{"formula": "K4I3F", "sg": "Pm-3m", "xc": "GGA-PBE", "ΔH_f [eV atom⁻¹]": -1.73}
{"formula": "HfVNbN3", "sg": "I4mm", "xc": "r²SCAN", "ΔH_f [eV atom⁻¹]": -1.39}
{"formula": "GaLiGe", "sg": "F-43m, No. 216", "xc": "SCAN", "ΔH_f [eV atom⁻¹]": -0.29}
{"formula": "BAl2P2As", "sg": "I-4m2, No. 119", "xc": "PET-OMAD-S (machine-learned potential)", "ΔH_f [eV atom⁻¹]": -0.24}
{"formula": "Zn2MgSeTe2", "sg": "I-4m2, No. 119", "xc": "GGA-PBEsol", "ΔH_f [eV atom⁻¹]": -0.59}
{"formula": "Ti3Sb", "sg": "P63/mmc, No. 194", "xc": "r2SCAN+SOC", "remark": "doubtful: it includes the strain energy of another functional's geometry", "ΔH_f [eV atom⁻¹]": -0.39}
{"formula": "InCuSn2", "sg": "P-6m2, No. 187", "xc": "r2SCAN+D3(BJ)", "ΔH_f [eV atom⁻¹]": 0.20}
{"formula": "AuAg2", "sg": "R-3m, No. 166", "xc": "revPBE", "ΔH_f [eV atom⁻¹]": -0.03}
{"formula": "Hf2Ge", "sg": "I4/mcm, No. 140", "xc": "PET-OMAD-S (machine-learned potential)", "ΔH_f [eV atom⁻¹]": -0.72}
{"formula": "fluorite-type Al2Au", "xc": "GGA-PBEsol", "ΔH_f [eV atom⁻¹]": -0.46, "observed": "formation enthalpy = -30.2 kcal/mol (298 K)"}
{"formula": "wurtzite CdSe", "sg": "P63mc, No. 186", "xc": "GGA-PBE", "remark": "doubtful: it includes the strain energy of another functional's geometry", "ΔH_f [eV atom⁻¹]": -0.62, "observed": "formation enthalpy = -136 kJ/mol"}
{"formula": "Ru4Nb3TaSb4", "sg": "P-43m, No. 215", "xc": "PET-OMAD-S (machine-learned potential)", "ΔH_f [eV atom⁻¹]": -0.39}
{"formula": "InGa3P4", "sg": "P-4m2", "xc": "PBEsol+D3", "remark": "doubtful: it includes the strain energy of another functional's geometry", "ΔH_f [eV atom⁻¹]": -0.33}
{"formula": "Al3SbAs2", "sg": "I-4m2, No. 119", "xc": "vdW-DF-cx", "ΔH_f [eV atom⁻¹]": -0.35}
{"formula": "NbHfC2", "sg": "P4/nmm, No. 129", "case": "2 + 2 superlattice", "xc": "GGA-PBEsol", "ΔH_f [eV atom⁻¹]": -0.82}
{"formula": "PtIrSi2", "sg": "P4/mmm, No. 123", "xc": "PET-OMat-S (machine-learned potential)", "ΔH_f [eV atom⁻¹]": -0.24}